CO2 (Fm-3m, no. 225) / DFT-LDA / N(E) within ~0.2 eV of EF: 0.581 states/eV per atom / average band velocity magnitude at EF: 4.274 10⁵ m/s / energy per atom referenced to the P41212 structure: 3180 meV atom⁻¹